transition-state theory on optB88-vdW//r2SCAN+rVV10 (no better than guessing on published processes) run on clean Cu(111) vs. amorphous SiO₂ with 4.1 OH/nm², initial uptake of (cyclopentadienyl)tris(dimethylamido)hafnium after the inhibitor 1,3-dimethylimidazol-2-ylidene (100 Pa; a full layer wherever it stays), at 10 Pa precursor (remark: r2SCAN+rVV10 missed its lab check on sticking probabilities; first steps on ideal surfaces, not a film's selectivity; one patch of a glass that a learned potential made; the slab has a lower form; this approach missed its lab check on selectivity; uptake on Cu(111) is rough; uptake on SiO2 may be too high) finished: log10 of the uptake rate on Cu(111) over that on SiO2 (250 °C) = -15.4, log10 of the uptake rate on Cu(111) over that on SiO2 (350 °C) = -13.9